tantalum nitride TaN [No. 189], Cl interstitial migration, at rest Cl takes a site of N and pushes that atom out, in the fastest direction, nearly isotropic | r2SCAN+rVV10 + harmonic transition-state theory on rescaled r2SCAN geometries and vibrations (remark: not checked against measurements; the small cell strains the interstitial, raising its energy; the small cell strains the saddle, raising its energy; one saddle of the network is mostly a move of host atoms, with an assumed prefactor; a lower path may have been missed; most of the impurity would be trapped at vacancies, so a measured diffusivity would be lower) | log10 of the diffusivity in m²/s (100 °C) -63.6 | log10 of the diffusivity in m²/s (400 °C) -38.0 | log10 of the diffusivity in m²/s (800 °C) -26.1 | activation energy of diffusion (Arrhenius slope at 400 °C) 4.25 eV | log10 of the diffusion prefactor D0 in m²/s (400 °C) -6.2
polar orthorhombic (Pca21) HfO2 with Sc on 6.25% of the cation sites and Ta on 6.25% of the cation sites, stress-free, one quasi-random Hf28Sc2Ta2O64 cell, uniform polarization reversal with the polar and spacer layers swapping roles | r2SCAN+rVV10 | mean travel of the anions relative to the cations 0.570 Å | effective charge of an anion over its travel -1.95 e